Calculated properties

r²SCAN run on amorphous Ga-Zn oxide (Ga:Zn = 5:1), Ga atom (bonded to 5 O; 2.05 Å from the defect) at an O vacancy (charge 0; the missing O was bonded to 3 Ga and 1 Zn; nearest metals Ga at 1.6 Å, Ga at 1.8 Å, Ga at 2.1 Å, Zn at 2.7 Å and Ga at 3.5 Å) (remark: such values missed their lab check; a learned potential made the glass) finished: C_Q (e²qQ/h) of ⁷¹Ga = -13.6 MHz, η (EFG) = 0.82
LAK on r2SCAN geometries run on amorphous In-Ga oxide (In:Ga = 1:5), Ga atom (bonded to 4 O at 1.81 to 1.88 Å), defect-free, quenched sample 4 (remark: such values missed their lab check; a learned potential made the glass) finished: C_Q (e²qQ/h) of ⁷¹Ga = 23.0 MHz
HSE06 on r2SCAN geometries run on amorphous Ga2O3 (a-Ga2O3), Ga atom (bonded to 5 O; 3.68 Å from the defect) at interstitial H (charge -1; as H on metal; nearest metals Ga at 1.5 Å, Ga at 2.6 Å, Ga at 2.6 Å, Ga at 2.7 Å and Ga at 3.4 Å) (remark: such values missed their lab check; a learned potential made the glass; usually not the lowest form at this charge) finished: C_Q (e²qQ/h) of ⁷¹Ga = -12.9 MHz
r²SCAN run on a-Ga-Zn-O (cation ratio Ga:Zn = 1:1), Ga atom (bonded to 5 O; 3.70 Å from the defect) at interstitial H (charge +1; as a hydroxyl; nearest metals Zn at 2.3 Å, Zn at 2.4 Å, Zn at 2.4 Å, Zn at 2.6 Å and Ga at 3.6 Å) (remark: such values missed their lab check; a learned potential made the glass) finished: C_Q (e²qQ/h) of ⁷¹Ga = 12.2 MHz, η (EFG) = 0.27